DFT results

hexagonal cesium dibromoiodate(I) in P6₃/mmc, no. 194 by PBEsol -> static k value 5.6
rhombohedral ordered Mg₀.₇₅Zn₀.₂₅S in R3̄m, no. 166 by r2SCAN+D4 -> static k value 21.5
monoclinic Mg₂Ge₂P₃Sb in C2, no. 5 by PBEsol (remark: doubtful) -> static k value 14.1
NaAlSe2 in I-42d by PBEsol -> static k value 8.3
tetragonal CsRb₃Na₄Se₂Te₂ in I4mm, no. 107 by PBEsol -> static k value 9.0
CsRbNa2Zr2O6 in Amm2 by r2SCAN -> static k value 9.2
tetragonal potassium yttrium tetrafluoride in P4/mmm, no. 123 by PBEsol -> static k value 7.7
β-Ga2O3 in C2/m, +2% biaxial strain in the (001) plane, other dimensions held by r2SCAN -> static k value 11.6 [measured: unstrained Ga2O3 (C2/m): static permittivity 10 (approximate)]